{"compound": "Ga2O3 (amorphous)", "system": "nearest metal to an H on metal at an O vacancy holding two H (charge 0)", "method": "r2SCAN ΔSCF", "remark": "not checked against measurements; a learned potential made the glass", "average Ga 2p chemical shift at 16 gallium sites from the mean gallium binding energy in the defect-free film [eV]": -0.07, "Ga 2p BE shift vs. the defect-free film's Ga mean (lowest of 16 Ga sites) [eV]": -0.80, "maximum ΔEB(Ga 2p) over 16 Ga-occupied sites, referenced to the mean for Ga in the defect-free film [eV]": 0.60, "dispersion (1 s.d.) of gallium 2p core-level shifts among the 16 such sites occupied by gallium [eV]": 0.37, "mean Ga 2p binding-energy shift of the 7 sites coordinated by 3 O and 1 H, referenced to the mean for Ga in the defect-free film [eV]": -0.12, "mean Ga 2p binding-energy shift of the 7 sites coordinated by 4 O and 1 H, referenced to the mean for Ga in the defect-free film [eV]": -0.02}